PdPS in No. 198
functional: r²SCAN
net magnetic moment μ: 0.00 Bohr magnetons per atom